We ran MACE-MPA-0 (machine-learned potential) on Hf$_{3}$Fe$_{2}$Ni (#123) (remark: without LO-TO splitting) and found that its highest zone-center phonon frequency is 197 cm⁻¹.
When coloradoite (HgTe) (under 6 GPa pressure) is calculated with BLYP, the calculated band gap is 0.00 eV. Experiment gives HgTe (zincblende, F-43m) at ambient pressure a band gap of 0.0 eV (298 K, zero-gap, direct).
We ran GGA-PBEsol on CrCuSe$_{4}$ (#10) and found that its longitudinal speed of sound in a polycrystal is 3.681 km/s, its transverse speed of sound in a polycrystal is 2.125 km/s and its elastic Debye temperature is 260.5 K.
When CsCl-type FeSi ((111) in-plane biaxial strain of -1%) is calculated with LAK, the volume is 10.2 Å³ per atom.